Simulation summary

## wurtzite GaN (P6₃mc, hexagonal), Ca_Ga–Fᵢ, charge -1, spin 1/2, about C1 symmetry, nucleus: N with 4 Ga at 1.94 to 1.96 Å, 2.72 Å from the atom with the most spin
HSE06 results
remark: the sign means little, as η is near 1
¹⁴N nuclear quadrupole coupling constant: -0.21 MHz
asymmetry parameter η: 0.95

## α-cristobalite SiO₂(101) slab bearing 4.9 single silanols (≡Si-OH) per square nanometer of surface, band of the C-C stretch of CH bonded to two C and Ru (mixed with the bend of CH bonded to two C and Ru; C-C stretch of CH2 bonded to two C; the higher in wavenumber of 2 such; one mode per cell) at the reacting site before the step O-Ru(EtCp)* + N2H4 → O-Ru(NHNH2)* + EtCpH (earlier: Ru(EtCp)(dmpd) binds at O-H and loses dmpd as Hdmpd; dmpd = 2,4-dimethylpentadienyl), A_cell = 1.6 nm²
rev-vdW-DF2 results
average length of the stretching bonds: 1.444 Å